Computed values

| Crystal | System | Theory | Remark | Reverse activation energy relative to the separately adsorbed products [eV] |
|---|---|---|---|---|
| AlH(CH3)2* → Al(CH3)2* + H* on Al/Ni-terminated NiAl(110) with 7.5 preadsorbed CH3 per nm² | 0.94 nm² cell | optB88-vdW//rev-vdW-DF2 | the same calculation in rev-vdW-DF2 missed its lab check on clean surfaces' barriers; the layer rearranges into a higher form than its reference, and a lower one may exist; an adsorbed state may be short-lived; the layer rearranges into a lower form than its reference; the layer has a lower arrangement that the search missed; counts from the reactant's rearranged layer; the top may be too high, as its layer is in a higher form than the reactant's | 0.39 |